DFT results

* Pb2ZnF6 in No. 14: HSE06 net magnetization 0.00 μB/atom
* GdRh2BeSi in No. 107: r2SCAN net magnetization 1.48 μB/atom
* TlBaLaCuO5 in No. 99: r2SCAN net magnetization 0.00 μB/atom
* CsCrOF2 in No. 63: r2SCAN+rVV10 net magnetization 0.00 μB/atom
* Rb2Au3As2 in No. 164: r2SCAN+rVV10 net magnetization 0.00 μB/atom
* TiFeRuGe in No. 216: r2SCAN net magnetization 0.00 μB/atom
* CsRbNb2Cl6 in No. 225: r2SCAN net magnetization 0.00 μB/atom
* Sr2BiVO6 in Cmc21: r2SCAN net magnetization 0.00 μB/atom
* YSc3S6 in No. 12: r2SCAN net magnetization 0.00 μB/atom
* Ca2Co2NiGe5 in No. 72: r2SCAN net magnetization 0.00 μB/atom
* Ba2CoO3 in No. 129: r2SCAN net magnetization 0.00 μB/atom
* MnP2O5F2 in No. 5: r2SCAN+U net magnetization 0.00 μB/atom
* BaTe in No. 194: PBE net magnetization 0.00 μB/atom
* Ir2P2SeS in P21: r2SCAN net magnetization 0.00 μB/atom
* Ba2LaNbO6 in C2/m: HSE06 net magnetization 0.00 μB/atom
* ZrHgZn in No. 194: r2SCAN (remark: the magnetic order is undecided) net magnetization 0.10 μB/atom
* KMnO2 in No. 31: r2SCAN+rVV10 net magnetization 0.00 μB/atom
* LiRuGe in No. 62: r2SCAN net magnetization 0.00 μB/atom
* Th3Mn2Co3Al in No. 38: r2SCAN net magnetization 0.96 μB/atom
* Mg2Zn3Si in No. 194: r2SCAN net magnetization 0.00 μB/atom
* Fe3Zn in No. 123: r2SCAN net magnetization 1.95 μB/atom
* MnBr2 in No. 162: r2SCAN+U+rVV10 net magnetization 0.56 μB/atom
* Ba3Ge2O4Te3 in No. 160: r2SCAN+rVV10 net magnetization 0.00 μB/atom
* Rb2K2O(O2) in No. 47: r2SCAN+rVV10 net magnetization 0.00 μB/atom
* Li5Pd6In5 in No. 12: r2SCAN+rVV10 net magnetization 0.00 μB/atom
* PCl4 in No. 113: r2SCAN+D4 net magnetization 0.00 μB/atom
* InRh2I7 in Fdd2: r2SCAN+rVV10 net magnetization 0.00 μB/atom
* RhTeI in P3m1: rev-vdW-DF2 net magnetization 0.00 μB/atom
* LaPtAsO6 in No. 149: r2SCAN net magnetization 0.00 μB/atom
* Sc3Cr2Si3 in No. 63: r2SCAN net magnetization 0.00 μB/atom
* La5Ni2Sn in No. 63: r2SCAN net magnetization 0.00 μB/atom
* KIrO4 in No. 88: r2SCAN net magnetization 0.00 μB/atom